Computed values

1. hydroxylated α-Al2O3(0001), with 5.1 terminal OH and 5.1 bridging OH per nm², band of the bend of OH bonded to Al (mixed with the antisymmetric Al-O stretch of OH bonded to three Al; bend of OH bonded to three Al; 7 modes per cell), 1.4 nm² cell: r2SCAN+rVV10 (remark: not checked against measurements) infrared intensity (per cell, field normal to the surface) 490 km/mol
2. OH-terminated α-cristobalite SiO2(101) with 4.9 single Si-OH groups per nm², band of the bend of OH bonded to Si (the 2nd highest in wavenumber of 3 such; one mode per cell) at the reacting site after the step O-H* + Mo(NtBu)2(NMe2)2 → O-Mo(NtBu)2(NMe2)* + HNMe2, 1.6 nm² per periodic cell: r2SCAN+rVV10 (remark: not checked against measurements; the product may have lower forms) infrared intensity (per cell, field normal to the surface) 2.6 km/mol
3. otherwise H-covered Si(001)-2×1, band of the rock of SiH2 bonded to C and Ge (mixed with the rock of CH3 bonded to Si; one mode per cell) at the reacting site after the step SiH3CH3(g) → SiH2CH3* + H* (at the two atoms of one dimer (bare Ge and bare Ge)), 2.4 nm² cell: rev-vdW-DF2 (remark: not checked against measurements; the product may have lower forms) infrared intensity (per cell, field normal to the surface) 1.8 km/mol
4. β-phase Si3N4 (0001) surface with areal densities of 6.0 NH2/nm² and 6.0 NH/nm², band of the bend of CH bonded to two C and Hf (the 2nd highest in wavenumber of 5 such; 3 modes per cell) at the reacting site after the step N-H* + Hf(MeCp)2Me(OMe) → N-Hf(MeCp)2(OMe)* + CH4, 1.5 nm² per periodic cell: GGA-PBEsol (remark: not checked against measurements; the product may have lower forms) infrared intensity (per cell, field normal to the surface) 1.2 km/mol
5. hydroxylated m-HfO2(-111) surface (OH coverage: 2.3 nm⁻² terminal, 2.3 nm⁻² bridging), band of the Hf-Cl stretch of Cl bonded to Hf (one mode per cell) at the reacting site before the step (O)2HfCl2* + H2O → (O)2HfCl(OH)* + HCl (earlier: HfCl4 binds at O-H and loses Cl as HCl, then the grafted group loses Cl as HCl to another O-H), 1.3 nm² per periodic cell: r2SCAN+rVV10 (remark: not checked against measurements) infrared intensity (per cell, field normal to the surface) 14 km/mol